DFT results

At the r2SCAN level, In2Ga17 (R-3m) shows an unscreened intraband plasma energy of 6.68 eV, a lowest plasmon energy of 13.27 eV, a localized surface plasmon resonance quality factor −ε_1/ε_2 at 633 nm of 2.1, a fraction of incident sunlight absorbed by an opaque specimen of 11 %, a fraction of daylight transmitted by a 10-nm-thick film of 10 % and a width of the photon-energy range with hyperbolic dispersion of 0.00 eV.
At the r2SCAN level, CaMg15 (P-6m2) shows a ΔE_f of 0.01 eV per atom.